Simulation summary

We ran r2SCAN+rVV10 on AlMe3 adsorbed on bare Si(111), with adatoms and rest atoms (2×2) (coverage 0.65 per nm², reacted: split into AlC2H6 (on Si) and CH3 (on Si), 1 Al-C bond opened) (remark: this method missed its lab check; counts from the monomer, though the vapour can be largely dimers; other products may be lower) and found that its adsorption energy with surface reaction, referenced to the gas-phase molecule (exothermic negative) is -2.50 eV.

When CoCp2 adsorbed on bare AlN(10-10) (coverage 1.08 per nm², reacted: split into CoC10H8 (on Al and N) and 2 × H (on N), 3 Co-C and 2 C-H bonds opened) is calculated with ωB97M-V//r2SCAN+rVV10 (remark: not checked against measurements; other products may be lower), the adsorption energy with surface reaction, referenced to the gas-phase molecule (exothermic negative) is -3.53 eV.

We ran RPBE-D3//r2SCAN+rVV10 on SiMe3(NMe2) adsorbed on bare GaN(10-10) (coverage 1.01 per nm², reacted: split into SiC4H12N (on Ga and N) and CH3 (on Ga), 1 Si-C bond opened) (remark: not checked against measurements; other products may be lower) and found that its adsorption energy with surface reaction, referenced to the gas-phase molecule (exothermic negative) is -3.20 eV.

We ran rev-vdW-DF2//r2SCAN+rVV10 on Sn(NMe2)4 adsorbed on α-cristobalite SiO2(101) with 4.9 Si-CH3 per nm² (coverage 0.61 per nm², reacted: split into SnC7H21N3 (with CH3 from the surface, unbound) and C2H6N (on Si), 1 Sn-N bond opened) (remark: not checked against measurements; other products may be lower) and found that its adsorption energy with surface reaction, referenced to the gas-phase molecule (exothermic negative) is -1.46 eV.

When Cl2 adsorbed on the clean TiN(100) surface (coverage 0.86 per nm², reacted: split into 2 × Cl (on Ti), 1 Cl-Cl bond opened) is calculated with r2SCAN+rVV10 (remark: this method missed its lab check), the adsorption energy with surface reaction, referenced to the gas-phase molecule (exothermic negative) is -5.63 eV.

When Cl2 adsorbed on hydroxylated monoclinic ZrO2(-111), with 4.5 bridging OH per nm² (coverage 0.75 per nm², reacted: split into Cl (on Zr) and OHCl (with OH from the surface, on Zr), 1 Cl-Cl bond opened) is calculated with rev-vdW-DF2//r2SCAN+rVV10 (remark: not checked against measurements; other products may be lower), the adsorption energy with surface reaction, referenced to the gas-phase molecule (exothermic negative) is -0.80 eV.

When ZnEt2 adsorbed on bare β-Si3N4(0001) (coverage 0.67 per nm², reacted: split into ZnC2H5 (on N and Si) and C2H5 (on Si), 1 Zn-C bond opened) is calculated with rev-vdW-DF2//r2SCAN+rVV10 (remark: not checked against measurements; the surface is metastable, as it has a lower form; other products may be lower), the adsorption energy with surface reaction, referenced to the gas-phase molecule (exothermic negative) is -3.92 eV.

We ran ωB97M-V//r2SCAN+rVV10 on SOCl2 adsorbed on amorphous HfO2 with 6.7 OH per nm² (coverage 0.84 per nm², reacted: split into SO2Cl (with O from the surface, on Hf) and Cl (on Hf), 1 S-Cl bond opened) (remark: not checked against measurements; one small patch, and a learned potential made the glass; other products may be lower) and found that its adsorption energy with surface reaction, referenced to the gas-phase molecule (exothermic negative) is -1.97 eV.

When SiCl4 adsorbed on bare Si0.5Ge0.5(100), with buckled dimers (p(2×2)) (coverage 0.82 per nm², reacted: split into SiCl3 (on Ge) and Cl (on Si), 1 Si-Cl bond opened) is calculated with HSE06-D3//r2SCAN+rVV10 (remark: the same calculation in r2SCAN+rVV10 missed its lab check; one random arrangement of the alloy; other products may be lower), the adsorption energy with surface reaction, referenced to the gas-phase molecule (exothermic negative) is -2.48 eV.

When (benzene)(1,3-cyclohexadiene)ruthenium adsorbed on W(110), with half a layer of O in threefold hollows (2×1) (coverage 0.88 per nm², reacted: split into RuC6H8 (on O and W) and C6H6 (unbound), 6 Ru-C bonds opened) is calculated with r2SCAN+rVV10 (remark: not checked against measurements; other products may be lower), the adsorption energy with surface reaction, referenced to the gas-phase molecule (exothermic negative) is -2.47 eV.

We ran rev-vdW-DF2//r2SCAN+rVV10 on trisilylamine adsorbed on hydroxylated rutile SnO2(110), with 4.7 terminal OH and 4.7 bridging OH per nm² (coverage 0.78 per nm², reacted: split into Si3NH7 (on O) and H2 (unbound), 2 Si-H bonds opened and 1 H-H bond formed) (remark: not checked against measurements; electrons probably enter the slab's conduction band, so it's sensitive to the cell and method; depends on the slab's thickness; other products may be lower) and found that its adsorption energy with surface reaction, referenced to the gas-phase molecule (exothermic negative) is -2.31 eV.

When Nb(110) with adsorbed H2S and no other surface species or termination layer (coverage 0.81 per nm², reacted: split into S (on Nb) and 2 × H (on Nb), 2 S-H bonds opened) is calculated with rev-vdW-DF2 (remark: the same calculation in r2SCAN+rVV10 missed its lab check; other products may be lower), the adsorption energy with surface reaction, referenced to the gas-phase molecule (exothermic negative) is -5.23 eV.

When Ru(0001) with adsorbed O2 and no other surface species or termination layer (coverage 0.99 per nm², reacted: split into 2 × O (on Ru), 1 O-O bond opened) is calculated with RPBE (remark: the same calculation in r2SCAN+rVV10 missed its lab check; other products may be lower), the adsorption energy with surface reaction, referenced to the gas-phase molecule (exothermic negative) is -4.92 eV.

When HF adsorbed on fluorinated bixbyite Y2O3(111) with 9.3 F per nm² (coverage 0.52 per nm², reacted: split into F (on Y) and H (on O), 1 F-H bond opened) is calculated with ωB97M-V//r2SCAN+rVV10 (remark: not checked against measurements; one of several forms of this termination; other products may be lower), the adsorption energy with surface reaction, referenced to the gas-phase molecule (exothermic negative) is -1.58 eV.

When GeH4 adsorbed on bare Ge(100), with buckled dimers (p(2×2)) (coverage 0.78 per nm², reacted: split into GeH3 (on Ge) and H (on Ge), 1 Ge-H bond opened) is calculated with RPBE-D3//r2SCAN+rVV10 (remark: the same calculation in r2SCAN+rVV10 missed its lab check; other products may be lower), the adsorption energy with surface reaction, referenced to the gas-phase molecule (exothermic negative) is -0.97 eV.

When AlMe2(OiPr) adsorbed on bare Ti(0001) (coverage 0.84 per nm², reacted: split into AlC2H5 (on Ti), H (on Ti) and C3H7O (on Ti), 1 Al-O and 1 C-H bonds opened) is calculated with rev-vdW-DF2 (remark: the same calculation in r2SCAN+rVV10 missed its lab check; the program warned about an electronic state; counts from the monomer, though the vapour can be largely dimers; other products may be lower), the adsorption energy with surface reaction, referenced to the gas-phase molecule (exothermic negative) is -5.19 eV.

When adsorbed O3 on the distorted bare c-TaN(100) surface (coverage 0.65 per nm², reacted: split into 3 × O (on Ta), 2 O-O bonds opened) is calculated with rev-vdW-DF2 (remark: the same calculation in r2SCAN+rVV10 missed its lab check; the thin slab distorts; the surface is metastable, as it has a lower form; other products may be lower), the adsorption energy with surface reaction, referenced to the gas-phase molecule (exothermic negative) is -13.75 eV.

We ran ωB97M-V//r2SCAN+rVV10 on Si(nPr)Cl3 adsorbed on amorphous Al2O3 with 7.2 OH per nm² (coverage 0.90 per nm², reacted: split into SiC3H7Cl2 (on O) and Cl (unbound), 1 Si-Cl bond opened) (remark: not checked against measurements; one small patch, and a learned potential made the glass; the surface is metastable, as it has a lower form; other products may be lower) and found that its adsorption energy with surface reaction, referenced to the gas-phase molecule (exothermic negative) is -1.45 eV.

We ran ωB97M-V//r2SCAN+rVV10 on ZrCl4 adsorbed on fluorinated wurtzite ZnO(10-10), with 11.9 F per nm² (coverage 0.75 per nm², reacted: split into ZrF2Cl3 (with F2 from the surface, on O and Zn) and Cl (on Zn), 1 Zr-Cl bond opened) (remark: not checked against measurements; the surface is metastable, as it has a lower form; other products may be lower) and found that its adsorption energy with surface reaction, referenced to the gas-phase molecule (exothermic negative) is -2.84 eV.

We ran rev-vdW-DF2 on ZnEt2 adsorbed on Mo(110), with half a layer of O in threefold hollows (2×1) (coverage 0.89 per nm², reacted: split into ZnC2H5 (on Mo) and C2H5 (on Mo), 1 Zn-C bond opened) (remark: not checked against measurements; other products may be lower) and found that its adsorption energy with surface reaction, referenced to the gas-phase molecule (exothermic negative) is -1.66 eV.

When ZnEt2 adsorbed on fluorinated β-Ga2O3(010), with 2.9 terminal F and 8.7 bridging F per nm² (coverage 0.73 per nm², reacted: split into ZnC2H5 (on F) and C2H5 (on Ga), 1 Zn-C bond opened) is calculated with rev-vdW-DF2//r2SCAN+rVV10 (remark: not checked against measurements; the surface is metastable, as it has a lower form; other products may be lower), the adsorption energy with surface reaction, referenced to the gas-phase molecule (exothermic negative) is -2.26 eV.

When NF3 on clean anatase TiO2(101) (coverage 0.86 per nm², reacted: split into NO (with O from the surface, unbound) and 3 × F (on Ti), 3 F-N bonds opened) is calculated with rev-vdW-DF2//r2SCAN+rVV10 (remark: not checked against measurements; other products may be lower), the adsorption energy with surface reaction, referenced to the gas-phase molecule (exothermic negative) is -4.37 eV.